DFT results

Crystal & Space group & Theory & Result \\
\hline
rhombohedral ZrBr & R-3m, rhombohedral & r²SCAN+rVV10 & −Re(ε)/Im(ε) at a wavelength of 633 nm 0.00; reflectance at 633 nm 32 % \\
tetragonal CuHg4Se5 & I-4m2, tetragonal & r²SCAN+rVV10 & −Re(ε)/Im(ε) at a wavelength of 633 nm 0.00 \\